DFT results

Q: What does r²SCAN give for BiMg2O6Y in R3?
A: The static k value is 12.6.